clean alpha-Al2O3 (0001), band of the antisymmetric C-H stretch of CH3 bonded to N (one mode per cell) at the reacting site after the step SiMe3(NMe2) → SiMe3* + NMe2*, A_cell = 1.4 nm² by r2SCAN+rVV10 (remark: such values missed their lab check in r2SCAN+rVV10; the product may have lower forms) => harmonic wavenumber 3045 cm⁻¹, anharmonic frequency (Morse estimate) 2915 cm⁻¹, harmonic wavenumber after deuteration (H → D) 2249 cm⁻¹
2×1-reconstructed (100) face of silicon with each row consisting of identically oriented NH2–Si–Si–H dimers, band of the N-H stretch of weakly hydrogen-bonded NH bonded to Mo and Si (one mode per cell) at the reacting site after the step N-H* + MoO2Cl2 → N-MoO2Cl* + HCl, A_cell = 1.2 nm² by DFT (PBEsol) (remark: the product may have lower forms) => harmonic wavenumber 2839 cm⁻¹